{"formula": "clean Ru(0001)", "case": "tetrakis(dimethylamido)hafnium adsorbed on a full inhibitor layer of 3-hexyne (bound by hexyne → C6H9* + ½ H2; 3.2 per nm²), 1.57 nm² slab cell, gas phase at 10 Pa", "xc": "transition-state theory on rev-vdW-DF2//r2SCAN+rVV10", "remark": "not checked against measurements; with estimated vibrations", "log10 of the equilibrium fractional coverage by the intact molecule at 250 °C, ignoring reactions": -8.9}
{"formula": "a-SiO₂ (4.1 OH/nm²)", "case": "dicarbonyl(cyclopentadienyl)(ethyl)ruthenium adsorbed on a full inhibitor layer of (dimethylamino)trimethylsilane (bound by SiMe3(NMe2) + H* → SiC3H9* + C2H7N; 2.8 per nm²), less one molecule per cell,, 1.45 nm² slab cell, gas phase at 10 Pa", "xc": "transition-state theory on HSE06-D3(BJ)//r2SCAN+rVV10", "remark": "not checked against measurements; one patch of a glass that a learned potential made; the slab has a lower form; with estimated vibrations", "log10 of the equilibrium fractional coverage by the intact molecule at 250 °C, ignoring reactions": -7.1}
{"formula": "amorphous Si₃N₄, surface groups: 4.3 NH₂/nm² + 4.3 NH/nm²", "case": "tetrakis(tert-butoxo)hafnium adsorbed on a full inhibitor layer of acetylacetone (enol) (bound by Hacac + NH2* → C5H7O2* + NH3; 3.4 per nm²), 1.16 nm² slab cell, gas phase at 10 Pa", "xc": "transition-state theory on HSE06-D3(BJ)//r2SCAN+rVV10", "remark": "not checked against measurements; crowded by its periodic images; one patch of a glass that a learned potential made; the slab has a lower form; with estimated vibrations", "log10 of the equilibrium fractional coverage by the intact molecule at 250 °C, ignoring reactions": -8.2}
{"formula": "clean W(110)", "case": "Mo(CO)6 adsorbed on a full inhibitor layer of benzenethiol (bound by PhSH → C6H5* + S* + ½ H2; 2.0 per nm²), less one molecule per cell,, 1.48 nm² slab cell, gas phase at 10 Pa", "xc": "transition-state theory on optB88-vdW//r2SCAN+rVV10", "remark": "not checked against measurements; with estimated vibrations", "log10 of the equilibrium fractional coverage by the intact molecule at 250 °C, ignoring reactions": -8.7}
{"formula": "bare TiN(100) slab", "case": "MoCl5 adsorbed on a full inhibitor layer of 1,2,4-triazole (bound by triazole → C2H2N3* + ½ H2; 5.6 per nm²), 1.78 nm² slab cell, gas phase at 10 Pa", "xc": "transition-state theory on rev-vdW-DF2//r2SCAN+rVV10", "remark": "not checked against measurements; its electronic state is in doubt; with estimated vibrations", "log10 of the equilibrium fractional coverage by the intact molecule at 400 °C, ignoring reactions": -6.6}